Computed values

LAK gives PbO2 in I41/amd (+3% biaxial strain in the (100) plane) a density of electronic states g(E) within roughly 0.2 eV on either side of the Fermi level of 0.629 states/eV per atom. r2SCAN meta-GGA predicts that S3W2 in P21/m (-0.5% biaxial strain in the (001) plane) has a density of electronic states g(E) within roughly 0.2 eV on either side of the Fermi level of 0.336 states/eV per atom, an E_strained − E_unstrained of 0.728 meV atom⁻¹ and a mean biaxial stress (tension positive) of -1.207 GPa. HSE06 hybrid DFT predicts that Pd3S in Cmcm has a density of electronic states g(E) within roughly 0.2 eV on either side of the Fermi level of 0.195 states/eV per atom. HSE06 hybrid DFT gives Al5FeHf in P4/mmm (remark: doubtful: the average over energy may be far from the value at the Fermi level itself, and can even change the other way) a density of electronic states g(E) within roughly 0.2 eV on either side of the Fermi level of 0.281 states/eV per atom. HSE06 hybrid DFT gives Nb3Ni2Si3Ge in Cm a density of electronic states g(E) within roughly 0.2 eV on either side of the Fermi level of 0.384 states/eV per atom. DFT (PBEsol) gives Ca2HfTi3Ir4 in C222 (on the lattice of Ca2HfZr3Ir4) a density of electronic states g(E) within roughly 0.2 eV on either side of the Fermi level of 0.872 states/eV per atom. DFT (PBEsol) gives Co4IrZr in F-43m a density of electronic states g(E) within roughly 0.2 eV on either side of the Fermi level of 1.267 states/eV per atom, a spin polarization near the Fermi level of -64.26 %, a modulus of rigidity (Hill average) of 94.40 GPa, a VRH-averaged elastic modulus E of 249.8 GPa, an elastic stiffness constant C11 of 351.7 GPa and an elastic stiffness constant C12 of 177.0 GPa. PBEsol+SOC gives FeSnAl in I4mm a density of electronic states g(E) within roughly 0.2 eV on either side of the Fermi level of 0.220 states/eV per atom, a maximum local spin moment of 1.169 μ_B and a largest magnitude of the atomic orbital moment μ_L of 0.043 μ_B.